Simulation summary

Task: estimate the r2SCAN result for a dilute Mn solute in half-Heusler ZrNiBi (remark: it replaces Bi).
Answer: enthalpy of solution at saturation -0.92 eV, volume difference relative to the pure host -7.3 Å³ per solute atom and μ_solute 1.4 μ_B

Task: estimate the r2SCAN result for a random alloy of Co₂MnSi₀.₅Sn₀.₅ in Fm3̄m.
Answer: ΔEf -0.28 eV per atom

Q: What does r2SCAN+rVV10 with HSE06 band edges give for a S self-interstitial (Sᵢ) in stibnite Sb₂S₃ in Pnma (remark: further charges may be stable)?
A: The (2+/4+) level relative to the valence band maximum is 0.52 eV, the (2+/4+) level's depth below the conduction band minimum is 1.31 eV, the (0/2+) level relative to the valence band maximum is 0.57 eV, the (0/2+) level's depth below the conduction band minimum is 1.26 eV, the (2-/0) level relative to the valence band maximum is 1.19 eV and the (2-/0) level's depth below the conduction band minimum is 0.63 eV.

Q: What does r2SCAN on a learned potential's paths give for Fe migration by the vacancy mechanism in Fe3Ge in Pm-3m (path: the easiest)?
A: The migration energy is 1.11 eV.

Q: What does r2SCAN give for the (101) surface of KNaNdNbO5 in P4/nmm (ending in half a plane of Na over half a plane of Na and 2 O)?
A: The specific surface energy is 0.76 J/m2.

Task: estimate the r2SCAN result for Mg on the In site paired with Zn on the In site (MgIn–ZnIn) in InP.
Answer: minimum computed energy of the pair at 5.91 Å relative to the pair at its shortest separation (total charge -2) -0.09 eV

Task: estimate the r2SCAN with HSE06 band edges result for Zn on the Li site (ZnLi) in ferroelectric LiNbO₃ in R3c (in the growth that favours it most) (remark: further charges may be stable).
Answer: formation energy (EF = Eg/2) -1.13 eV

Task: estimate the HSE06 result for a random alloy of ZnGe₀.₆₄₃Si₀.₃₅₇As₂ in I4̄2d.
Answer: theoretical band gap Eg 1.36 eV

Task: estimate the r2SCAN result for the (11-20) surface of CaMo6S8 in R-3 (ending in S over S).
Answer: specific surface energy 0.52 J/m2

Q: What does r2SCAN with HSE06 band edges give for Cr on the Nb site (CrNb) in trigonal BaNbSbO₆ in P3̄1c?
A: The number of unpaired spins in charge state +1 is 0.00, the number of unpaired spins in charge state 0 is 1 and the number of unpaired spins in charge state -1 is 2.

Task: estimate the r2SCAN result for the AlB2-type BaGa₂ (101̄1) surface (terminated by Ga over Ba).
Answer: work function 2.90 eV

Task: estimate the r2SCAN+rVV10 with HSE06 band edges result for Br on the Se site (BrSe) in 1T-SnSe₂ in P3̄m1.
Answer: (0/+) level relative to the valence band maximum 1.28 eV and (0/+) level's depth below the conduction band minimum 0.02 eV

Task: estimate the PBE0 result for Al on the Hf site paired with Y on the Hf site (AlHf–YHf) in monoclinic HfO₂ in P2₁/c (remark: the host may rearrange around Al_Hf–Y_Hf(0); the host may rearrange around Al_Hf(+1)).
Answer: Eb for (Al_Hf-Y_Hf)⁰ formed from Al_Hf⁺ + Y_Hf⁻ (isolated defects minus complex) 1.70 eV

Q: What does r2SCAN with HSE06 band edges give for a Ti vacancy (VTi) in triclinic ordered Hf₀.₇₅Ti₀.₂₅O₂ in P1̄ (in the growth that favours it most) (remark: further charges may be stable)?
A: The charge-state +1 formation energy (EF at the VB maximum) is 5.24 eV, the charge-state 0 formation energy (EF at the VB maximum) is 5.81 eV, the charge-state -1 formation energy (EF at the VB maximum) is 7.74 eV, the charge-state -2 formation energy (EF at the VB maximum) is 9.68 eV, the charge-state -3 formation energy (EF at the VB maximum) is 11.31 eV and the charge-state -4 formation energy (EF at the VB maximum) is 13.29 eV.

Q: What does HSE06 give for the monoclinic Gd₁₁Y₅O₂₄ (211̄) surface in C2 (terminated by 3 O over 3 O, 3 O, 3 O and 6 Gd, from the bulk band edges)?
A: The ionization energy is 6.67 eV.

Task: estimate the DD-RSH-CAM result for N on the Se site (NSe) in monoclinic Cu₂CdSiSe₂S₂ in C2 (remark: further charges may be stable).
Answer: (-/0) level relative to the valence band maximum 1.12 eV and (-/0) level's depth below the conduction band minimum 1.29 eV

Q: What does r2SCAN with HSE06 band edges give for an O vacancy (VO) in orthorhombic Bi₂O₂S in Pnnm (in the growth that favours it most) (remark: further charges may be stable)?
A: The charge-state +2 formation energy (EF at the VB maximum) is -1.85 eV and the charge-state 0 formation energy (EF at the VB maximum) is 1.05 eV.

Task: estimate the r2SCAN result for the (010) surface of FeGaAl in Pmmm (ending in half a plane of Ga over FeAl).
Answer: direction-averaged surface stress (tensile positive) 1.1 N/m

Q: What does r2SCAN give for a random alloy of ZnGe0.75Si0.25P2 in I-42d?
A: The mixing energy per atom (ΔE_mix) is 1.0 meV per atom, the alloy interaction parameter is 0.021 eV per shared site, the crystallographic density Dx is 3.99 g cm⁻³ and the excess volume relative to Vegard's law is 0.0 %.

Task: estimate the r2SCAN result for the tetragonal Ta₃Co₅B₂ (001) surface in P4/mbm (terminated by Ta₃B₂ over 5 Co).
Answer: work function 4.16 eV

Task: estimate the HSE06 result for the hexagonal ordered Ba₀.₅Sr₀.₅As (101̄0) surface in P6̄2m (terminated by Ba over 2 As, from the bulk band edges).
Answer: ionization energy 3.15 eV

Q: What does r2SCAN with HSE06 band edges give for a Rb vacancy (VRb) in monoclinic Rb₄ThMo₄O₁₆ in C2/c (site 8f at 0.23 0.25 0.65)?
A: The (-/0) level relative to the valence band maximum is 1.41 eV and the (-/0) level's depth below the conduction band minimum is 3.74 eV.

Task: estimate the DD-RSH-CAM result for interstitial La in La4Al2O9 in P21/c.
Answer: (2+/3+) level relative to the valence band maximum 5.32 eV, (2+/3+) level's depth below the conduction band minimum 1.88 eV, (+/2+) level relative to the valence band maximum 5.82 eV, (+/2+) level's depth below the conduction band minimum 1.39 eV, (0/+) level relative to the valence band maximum 6.26 eV and (0/+) level's depth below the conduction band minimum 0.95 eV

Q: What does r2SCAN give for the (11-21) surface of TmMgGa in P-62m (ending in MgGa over Tm)?
A: The work function is 3.79 eV.

Q: What does r2SCAN+rVV10 give for the monoclinic ordered AgInTe₁.₅S₀.₅ (110) surface in C2 (terminated by Ag over Te, from the bulk band edges)?
A: The ionization energy is 5.30 eV.

Q: What does r2SCAN+rVV10 give for the rhombohedral SrLaPS (112̄0) surface in R3m (terminated by SrLaPS over SrLaPS, from the bulk band edges)?
A: The ionization energy is 4.12 eV.

Q: What does r2SCAN+rVV10 with HSE06 band edges give for La on Sr's site in Sr3ScP3 in P21/c (site 4e at 0.4 0.23 0.92) (remark: further charges may be stable)?
A: The number of unpaired spins in charge state +1 is 0.00 and the number of unpaired spins in charge state 0 is 1.

Task: estimate the r2SCAN+rVV10 result for the hexagonal ordered MoSe₀.₅S₁.₅ (0001) surface in P6̄m2 (terminated by S over Mo, S, S, Mo, S and Se and, on the other side, terminated by S over Mo, S and Se).
Answer: average surface energy of the two slab faces 0.19 J/m2, cleavage energy per unit area 24.3 meV Å⁻² and mean direction-averaged surface stress (tensile positive) 0.0 N/m

Q: What does HSE06 give for F on O's site next to Mg on Sc's site in cubic Sc2O3 in Ia-3 (remark: shallow levels aren't counted)?
A: The maximum stable defect charge q is 1 e.

Task: estimate the HSE06 result for interstitial H in NaLuS2 in R-3m.
Answer: (-/+) level relative to the valence band maximum 2.12 eV and (-/+) level's depth below the conduction band minimum 1.15 eV

Task: estimate the HSE06 result for the hexagonal K₆Na₃AlSb₄ (101̄0) surface in P6₃/mmc (terminated by 2 Sb over 2 K, from the bulk band edges).
Answer: ionization energy 3.96 eV

Task: estimate the r2SCAN result for the triclinic AgTiF₆ (011̄) surface in P1̄ (terminated by F over 2 F).
Answer: specific surface energy 0.17 J/m2